Crystal; Space group; Theory; Remark; Bulk over shear modulus; Longitudinal sound speed [km/s]; Transverse sound speed [km/s]; Mean sound speed [km/s]; Debye temperature [K]; Minimum lattice thermal conductivity [W/(m K)]
Al2N2O3SiSr; P2_12_12_1; r2SCAN; -; 1.82; 7.76; 4.37; 4.86; 624; 1.7
CGaY3; Imma; r2SCAN; metallic, and in good metals electrons carry most of the heat; 1.38; 5.65; 3.43; 3.79; 398; 0.87
V2CSe2; P-3m1; r²SCAN+rVV10; metallic, and in good metals electrons carry most of the heat; 1.45; 4.68; 2.81; 3.10; 376; 0.95
C9H14CdKN3O10; P-1; r²SCAN+rVV10; -; 2.66; 4.33; 2.16; 2.43; 342; 1.1
Fe4O15Sr5W; C2/m; r²SCAN+U; -; 1.88; 6.77; 3.78; 4.21; 548; 1.5
CuO12P4Zn; C2/c; r2SCAN; -; 1.90; 5.71; 3.18; 3.54; 464; 1.3
CuGa4Ti5; P4/mmm; r2SCAN; metallic, and in good metals electrons carry most of the heat; 1.68; 6.02; 3.47; 3.85; 462; 1.2
HfMnRh2; P4/mmm; r2SCAN; metallic, and in good metals electrons carry most of the heat; 2.30; 5.04; 2.65; 2.96; 353; 0.92